DFT results

compound  symmetry  system  theory  remark  result
CH3N* → CH2N* + H* on the N-terminated ε-TaN(10-11) surface  -  -  rev-vdW-DF2  this method missed its lab check  activation energy (Ea) relative to the adsorbed reactant state 0.85 eV
hydrogen-terminated 4H-SiC(0001) surface with one H bonded to each topmost Si  -  reaction Mo(CO)6 → Mo(CO)5* + CO, A = 0.98 nm², P = 10 Pa  transition-state theory on optB88-vdW//r2SCAN+rVV10  r2SCAN+rVV10 missed its lab check on sticking probabilities; on the hexagonally stacked one of this polytype's two terraces; the saddle may be that of another motion  activation energy for reaction out of the adsorbed state from the Arrhenius equation at 250 °C 1.49 eV; log10 of the rate constant from the adsorbed state in s⁻¹ at 250 °C -0.5; decadic logarithm of the reverse reaction rate constant, k in s⁻¹, at 250 °C 6.9; log10 of the reaction probability per surface collision at 250 °C -14.0
clean molybdenum (110) surface  -  reaction Mo(cht)(CO)3 → Mo(cht)(CO)2* + CO* (Mo(cht)(CO)3 = tricarbonyl(cycloheptatriene)molybdenum) at a full inhibitor layer of aniline (bound by aniline → C6H6N* + ½ H2; 2.6 per nm²), simulation cell cross-section 1.54 nm²  rev-vdW-DF2//r2SCAN+rVV10  not checked against measurements; a higher saddle may lie on the way; from a constrained structure, not a true saddle; its electronic state is in doubt  barrier height measured from the adsorbed state 2.02 eV
3-atom Mo cluster on hydroxylated monoclinic HfO2(-111), with 2.3 terminal OH and 2.3 bridging OH per nm²  -  most stable 3D or vertical isomer  r2SCAN+rVV10  may include a change of the surface itself  shortest Mo-Mo internuclear distance in the cluster 2.15 Å; distance to the nearest surface O atom 2.12 Å; cluster charge by Bader (QTAIM) partitioning 0.56 e; sum of the Hirshfeld spin moments of the cluster atoms 0.1 Bohr magnetons; cluster adhesion energy referenced to the unrelaxed gas-phase cluster in its supported shape (positive means bound) 4.10 eV
SiF(ads) layer on NiSi(010) (Ni/Si-term., b < a < c)  -  cell cross-section 1.16 nm^2  rev-vdW-DF2  lies above a mixture of thinner and denser layers in rev-vdW-DF2  work function at a coverage of 3.5 per nm² 5.75 eV; q_Bader per adsorbate (average, 3.5 nm⁻²) 0.17 e
interstitial F at the coincidence interface of Pnma NiSi(010) with two sheets of graphene  -  area per solute 1.13 nm², commensurate at 4:21 surface cells, twist angle of 12.6°, in-plane strains of 2.4% and 1% in the graphene  rev-vdW-DF2  not checked against measurements; an idealized interface, with no sites tried inside the graphene  ΔE_seg for the preferred segregation site, vs an interstitial site in bulk NiSi (<0 = bound) -4.56 eV
single Ru adatom at a B step (with a triangular microfacet) of Ru(0001), with Si in every third edge site  -  -  transition-state theory on r2SCAN+rVV10 with PBEsol's prefactor  this method missed its lab check on barriers; functionals disagree on its spin; the slab's magnetism may be an artefact; the added element's arrangement is assumed  hopping rate per path along the step edge, at its foot, at 25 °C 1.9 s⁻¹; hopping rate per path along the step edge, at its foot, at 100 °C 480 s⁻¹; hopping rate per path along the step edge, at its foot, at 250 °C 260000 s⁻¹; hopping rate per path along the step edge, at its foot, at 400 °C 8.4e+06 s⁻¹
Er-substituted wurtzite GaN (4.17% cation-site substitution)  -  zero external stress, single Ga46Er2N48 SQS cell, concerted ferroelectric switching via layered hexagonal geometry  r²SCAN  not checked against measurements  ferroelectric switching barrier 461.3 meV per formula unit; energy difference between the reversed and initial states at fixed dopant positions 0.0 meV per formula unit; switched charge density along c divided by two (Ps) 130.8 μC/cm²
missing oxygen atom in amorphous In-Zn oxide with an In-to-Zn atomic ratio of 2:1  -  realization no. 5 of the 168-atom cell  r²SCAN  a learned potential made the glass; not checked against measurements; the RPA puts such levels lower in energy; corrected for the glass's own relaxation  (+2/0) charge transition level below the conduction band minimum, between the most stable site of each charge state -0.71 eV
Σ49 (853)[-111] symmetric tilt grain boundary in fcc Al  -  -  r²SCAN  -  minimum Al–Al separation 2.58 Å
gas-phase reaction Hf(allyl)(NMe2)3 → Hf(NMe2)3 + allyl  -  -  a collision-limit estimate on ωB97M(2)//PBE0-D3(BJ)  not checked against measurements  upper-limit estimate of log10(k∞ / s⁻¹) at T = 200 °C -13.2; upper-limit estimate of log10(k∞ / s⁻¹) at T = 300 °C -7.6; upper-limit estimate of log10(k∞ / s⁻¹) at T = 400 °C -3.6
corundum (Al2O3)  -  Ag(Al) defect, most stable geometry for each charge state  r²SCAN  not checked against measurements  relaxation volume in charge state 0 9.5 Å³
the gas-phase dissociation AsOI2⁺ (rearranged) → AsI2⁺ + O  -  -  ωB97M-V//ωB97X-D3(BJ)  not checked against measurements  ΔE_diss(0 K) 3.31 eV
3C-SiC (space group F-43m) with 1.56% of the C atoms replaced by Sb (7.6×10²⁰ cm⁻³)  -  periodic dopants in charge state q = 0, undoped lattice parameters from r2SCAN, w/o SOC  HSE06 on r2SCAN geometries  not checked against measurements; the valence band edge is ill-defined  mean energy of the Sb p level in the valence band (above the valence band edge) -0.45 eV; bottom of the Sb p level in the valence band (above the valence band edge) -0.48 eV; top of the Sb p level in the valence band (above the valence band edge) -0.42 eV; filling of the Sb p level in the valence band 100 %; share on Sb of the Sb p level in the valence band 37 %
a-InGaZnO4  -  O atom (bonded to 3 In and 1 Zn; 3.47 Å from the defect) at an O vacancy (charge 0; the missing O was bonded to 2 In and 2 Zn; nearest metals In at 1.7 Å, Zn at 1.8 Å, In at 2.4 Å, Ga at 3.0 Å and Zn at 3.5 Å)  HSE06 on r2SCAN geometries  such values missed their lab check; a learned potential made the glass; includes a lasting rearrangement of the glass  nuclear quadrupole coupling constant C_Q of ¹⁷O 1.63 MHz
gas-phase reaction SbH2(NHtBu) → SbH + tBuNH2  -  -  transition-state theory on PBE0-D3(BJ)  not checked against measurements; the products need a change of spin  log10 k∞ (s⁻¹) at 200 °C -5.4; log10 k∞ (s⁻¹) at 300 °C -2.1; log10 k∞ (s⁻¹) at 400 °C 0.2
clean (100) surface of silicon with p(2×2) ordering of buckled dimers  -  surface Si atom (bonded to 3 Si, and to N of the adsorbate; 0.2 Å below the adsorbate-free surface's top heavy atom) beside reacted SiH3(NMe2) (split into SiH3 (on Si) and C2H6N (on Si)), surface concentration Γ = 0.85 nm⁻²  PBEsol ΔSCF on r2SCAN+rVV10 geometries  its lab check passed, but had no case like this; other products may be lower  binding energy Eb of the silicon 2p3/2 level with respect to the vacuum level of the surface without adsorbates (calibrated to one measured line) 104.90 eV; EB(Si 2p3/2) − EB(substrate Si 2p3/2) 0.56 eV
gas-phase DEA reaction CHFBrI + e⁻ → CHBrI + F⁻  -  -  r2SCAN-D4//ωB97X-D3(BJ)  not checked against measurements  thermodynamic threshold (T = 0 K) 1.11 eV
the gas-phase reaction NH3 + Si(OH)3(Si(OH)3) → SiH(OH)3 + Si(OH)3(NH2)  -  second reactant: a molecular model of an oxygen vacancy, which is an Si-Si bond; surface modeled: silica  CCSD(T)//ωB97X-D3(BJ)  not checked against measurements  enthalpy of reaction at 298 K -94.5 kJ mol⁻¹
bare Cu(111)  -  reaction Ru(EtCp)2 → C14H17Ru* + H* (by C-H scission; Ru(EtCp)2 = bis(ethylcyclopentadienyl)ruthenium) at a full inhibitor layer of 1-octanethiol (bound by OctSH → C8H17S* + ½ H2; 6.1 per nm²), 1.48 nm² cell, gas at 10 Pa  transition-state theory on optB88-vdW//r2SCAN+rVV10  not checked against measurements; a structure isn't fully relaxed; a surface atom is drawn up, over an unknown barrier; from a constrained structure, not a true saddle; with estimated vibrations  log10 of the rate constant from the adsorbed state in s⁻¹ at 250 °C -74.5
a-Ga-Zn-O (cation ratio Ga:Zn = 1:1)  -  O atom (neighbours Zn at 1.89 Å (which has 3 O), Ga at 1.92 Å (4 O), Zn at 2.07 Å (4 O); 2.4 Å from the defect) at an O vacancy (charge +1; the missing O was bonded to 1 Ga and 2 Zn; nearest metals Zn at 1.7 Å, Ga at 1.9 Å, Zn at 2.1 Å, Ga at 3.1 Å and Ga at 3.4 Å)  HSE06 on r2SCAN geometries  not checked against measurements; a learned potential made the glass; this form is never the stable one in HSE06  Fermi contact coupling A_iso of ¹⁷O -38.1 MHz; ¹⁷O hyperfine tensor eigenvalue closest to zero -30.8 MHz; principal value of A(¹⁷O) with the second-largest magnitude -31.0 MHz; largest-magnitude principal component of the oxygen-17 hyperfine interaction -52.6 MHz
Nb2N (niobium nitride)  No. 162  Ni(i) migration  r²SCAN  not checked against measurements  migration energy in the (001) plane 1.58 eV; activation energy for migration in three dimensions 2.57 eV; highest saddle-point energy along the Ni diffusion path relative to bulk Ni 4.65 eV
addition channel of the gas-phase MoO2Cl2 + CH4 reaction leading to Mo(CH3O)(OH)Cl2  -  -  PW6B95-D3(BJ) on a saddle from the learned potential OrbMol-v2  not checked against measurements; DFT didn't confirm this saddle  electronic energy of the singlet transition state relative to the separated reactants 316.4 kJ mol⁻¹
the gas-phase dissociative electron attachment e⁻ + HiPr-amd → iPr-amd + H⁻  -  parent molecule: N,N'-diisopropylacetamidine  PBE0-D3(BJ)//ωB97X-D3(BJ)  not checked against measurements  thermodynamic threshold (T = 0 K) 3.36 eV